DFT results

We ran r2SCAN+rVV10 on monoclinic Tm2SmK3S6 (C2/m) and found that its distance between the nearest thulium and sulfur atoms is 2.72 Å, its distance between the nearest samarium and sulfur atoms is 2.80 Å and its distance between the nearest potassium and sulfur atoms is 3.12 Å.

When monoclinic C11H11N3O2 (Cc) is calculated with r2SCAN+rVV10, the distance between the nearest hydrogen and oxygen atoms is 1.02 Å, the distance between the nearest carbon and hydrogen atoms is 1.08 Å, the distance between the nearest carbon and oxygen atoms is 1.23 Å, the distance between the nearest carbon and nitrogen atoms is 1.32 Å and the C–C nearest-neighbor distance is 1.38 Å.

When tetragonal ZnPt3Ni12 (P4/mmm) is calculated with r2SCAN, the Ni–Ni nearest-neighbor distance is 2.49 Å, the distance between the nearest nickel and zinc atoms is 2.49 Å and the distance between the nearest nickel and platinum atoms is 2.55 Å.

We ran r2SCAN on Sc3MgN (Pm-3m) and found that its distance between the nearest scandium and nitrogen atoms is 2.26 Å and its distance between the nearest scandium and magnesium atoms is 3.19 Å.

We ran r2SCAN on trigonal Pt2ZnO6 (P-31m) and found that its distance between the nearest platinum and oxygen atoms is 1.98 Å and its distance between the nearest zinc and oxygen atoms is 2.11 Å.

When monoclinic Fe2PbI8 (C2/m) is calculated with r2SCAN+U+rVV10, the distance between the nearest iron and iodine atoms is 2.51 Å and the distance between the nearest lead and iodine atoms is 3.21 Å.

We ran r2SCAN on orthorhombic Ir2Y3Ge3 (Cmcm) and found that its distance between the nearest iridium and germanium atoms is 2.48 Å, its distance between the nearest yttrium and iridium atoms is 2.99 Å and its distance between the nearest yttrium and germanium atoms is 3.00 Å.

When tetragonal Al2Ni9Sb (P4/mmm) is calculated with r2SCAN, the distance between the nearest nickel and aluminum atoms is 2.48 Å, the Ni–Ni nearest-neighbor distance is 2.48 Å and the distance between the nearest nickel and antimony atoms is 2.54 Å.